{"formula": "Mo1 Na4 O5", "sg": "I4", "xc": "r²SCAN", "hole mass (in the ab plane) [m_e]": 17, "hole mass (along c) [m_e]": 20}
{"formula": "C13H14O7", "sg": "C2/c", "xc": "r2SCAN+rVV10", "nearest neighbours (H–O) [Å]": 0.97, "nearest neighbours (C–H) [Å]": 1.08, "nearest neighbours (C–O) [Å]": 1.28, "nearest neighbours (C–C) [Å]": 1.37}
{"formula": "F7 Na1 Sc2", "sg": "Cmmm", "xc": "r²SCAN", "electron density of states mass [m_e]": 3.7, "effective density of conduction states at 300 K [per cm³]": 1.8e+20, "distance to the next conduction band [eV]": 0.10, "hole mass [m_e]": 5.0, "hole density of states mass [m_e]": 12, "effective density of valence states at 300 K [per cm³]": 1.1e+21}
{"formula": "Sc1 Sn2", "sg": "Cmcm", "xc": "r²SCAN", "elastic constant (C11) [GPa]": 116, "elastic constant (C12) [GPa]": 39.7, "elastic constant (C13) [GPa]": 63.4, "elastic constant (C22) [GPa]": 99.4, "elastic constant (C23) [GPa]": 38.3, "elastic constant (C33) [GPa]": 130}
{"formula": "Br1 Cl2 Nd1", "sg": "P21/m", "xc": "r2SCAN+rVV10", "nearest neighbours (Nd–Cl) [Å]": 2.89, "nearest neighbours (Nd–Br) [Å]": 3.04}
{"formula": "Mo3 O12 Y2", "sg": "C2/c", "xc": "r²SCAN", "field gradient Vzz (Y) [×10²¹ V/m²]": -2.07, "field gradient's asymmetry (Y)": 0.39}
{"formula": "Ni2 Pt1 Zn1", "sg": "P4/mmm", "xc": "r²SCAN", "mean Bader basin volume (Ni) [Å³]": 11.0, "mean Bader basin volume (Pt) [Å³]": 17.6, "mean Bader basin volume (Zn) [Å³]": 10.1}
{"formula": "Cd1 O6 Sr2 Te1", "sg": "P21/c", "xc": "r²SCAN", "gap slope with pressure [meV/GPa]": 58.0, "calculated gap slope with log volume [eV]": -7.47, "calculated least direct gap slope with log volume [eV]": -6.78, "hydrostatic bulk modulus [GPa]": 129}
{"formula": "O2 S2 Sr2 Zr1", "sg": "I4/mmm", "xc": "r²SCAN", "distance to the next valence band [eV]": 0.00}
{"formula": "Zr8Fe2Pd", "sg": "C2/m", "xc": "r²SCAN", "shear modulus [GPa]": 36.7, "Young's modulus [GPa]": 98.4, "Poisson ratio": 0.34, "density [g/cm³]": 7.12, "hydrostatic bulk modulus [GPa]": 104, "universal anisotropy index": 0.30}
{"formula": "Si3 Y2 Zn2", "sg": "Cmcm", "xc": "r²SCAN", "interband ε2 (0.5 eV)": 94, "interband ε2 (0.75 eV)": 63, "interband ε2 (1 eV)": 50, "interband ε2 (1.25 eV)": 36, "interband ε2 (1.5 eV)": 31, "interband ε2 (2 eV)": 23}
{"formula": "Cs3 F6 Zn1", "sg": "C2/m", "xc": "r²SCAN", "states at the Fermi level per eV per atom of its element (Zn 3d)": 1.22, "states at the Fermi level per eV per atom of its element (F 2p)": 0.59}
{"formula": "Cl8 Mg1 Pb3", "sg": "R-3m", "xc": "r2SCAN+rVV10", "nearest neighbours (Mg–Cl) [Å]": 2.56, "nearest neighbours (Pb–Cl) [Å]": 2.85}
{"formula": "Al1 Pt5 Y1", "sg": "P4/mmm", "xc": "r²SCAN", "mean Bader basin volume (Y) [Å³]": 12.2, "mean Bader basin volume (Pt) [Å³]": 20.3, "mean Bader basin volume (Al) [Å³]": 4.3}
{"formula": "Au2 Ba2 In1", "sg": "Cmmm", "xc": "r²SCAN", "unscreened plasma energy of free electrons [eV]": 4.03, "least unscreened plasma energy over polarisations [eV]": 3.70, "lowest plasmon [eV]": 8.12, "plasmonic quality −ε1/ε2 at 633 nm": 0.15, "sunlight absorbed by an opaque piece [%]": 44, "daylight through a 10 nm film [%]": 40}
{"formula": "RbMnGaF6", "sg": "P312", "xc": "r2SCAN+U", "electron effective mass [m_e]": 0.59}
{"formula": "Ga3 O20 P6 Rb1", "sg": "C2221", "xc": "r2SCAN shifted to the HSE06 gap", "refractive index at long wavelengths": 1.58, "electronic permittivity": 2.48, "refractive index at 589 nm": 1.59, "birefringence at long wavelengths": 0.006, "birefringence at 589 nm": 0.006, "Abbe number": 82}
{"formula": "C4 Cr4 La1", "sg": "I4/m", "xc": "r²SCAN", "mean Bader charge (La) [e]": 1.60, "mean Bader charge (Cr) [e]": 1.18, "mean Bader charge (C) [e]": -1.58}
{"formula": "Ba1 Bi2 O4", "sg": "C2/m", "xc": "r2SCAN+rVV10", "electron mass (along b) [m_e]": 0.26, "electron mass (along c) [m_e]": 0.56, "electron mass (normal to the bc plane) [m_e]": 2.5}
{"formula": "S1 Se1 Sr4 Te2", "sg": "P2/m", "xc": "r2SCAN+SOC", "valence spin splitting [meV]": 0.00, "valence spin splitting coefficient α [eV Å]": 0.00, "conduction spin splitting [meV]": 0.00, "conduction spin splitting coefficient α [eV Å]": 0.00}
{"formula": "SnGeO3", "sg": "R-3", "xc": "r²SCAN", "density [g/cm³]": 4.76}
{"formula": "Cu2 Se2 Sr1", "sg": "P-3m1", "xc": "r²SCAN", "electron mass (in the ab plane) [m_e]": 0.14, "electron mass (along c) [m_e]": 0.16}
{"formula": "Fr3 Mn1 O4", "sg": "Imm2", "xc": "r2SCAN+U+rVV10", "hole mass (along b) [m_e]": 6.9, "hole mass (along c) [m_e]": 17, "hole mass (along a) [m_e]": 18}
{"formula": "Ag1 F4 H2", "sg": "Fddd", "xc": "r2SCAN+rVV10", "volume [Å³/atom]": 10.8}
{"formula": "As4 Hf1 Ni3 Pd1 Ti2", "sg": "Pm", "xc": "r²SCAN", "resistivity times mean free path along worst axis [×10⁻¹⁶ Ω m²]": 181}
{"formula": "AgV2AsO8", "sg": "P-3m1", "xc": "r²SCAN", "density [g/cm³]": 4.24}
{"formula": "RuZn2Ga", "sg": "P21/m", "xc": "r²SCAN", "mean interband ε2 from 800 to 2500 nm": 18}
{"formula": "B4 Tb1 W1", "sg": "Pbam", "xc": "GW (G0W0 from HSE06)", "remark": "4f levels left out", "calculated band gap [eV]": 0.42}
{"formula": "Ca3 O6 Re1", "sg": "P21/c", "xc": "r²SCAN", "hole mass (at 4° from c) [m_e]": 3.6, "hole mass (along b) [m_e]": 5.5, "hole mass (at 4° from the normal to the bc plane) [m_e]": 22}
{"formula": "Sc2TiRu2", "sg": "Cmmm", "xc": "r²SCAN", "mean interband ε2 from 800 to 2500 nm": 18}
{"formula": "Au1 Nb2 Pd9", "sg": "P4/mmm", "xc": "r²SCAN", "unscreened plasma energy of free electrons [eV]": 3.01, "least unscreened plasma energy over polarisations [eV]": 2.11, "lowest plasmon [eV]": 8.79, "plasmonic quality −ε1/ε2 at 633 nm": 0.00, "sunlight absorbed by an opaque piece [%]": 37, "daylight through a 10 nm film [%]": 11}
{"formula": "Cu1 S1 Sm1 Te1", "sg": "Pbca", "xc": "r²SCAN", "electron effective mass [m_e]": 0.33}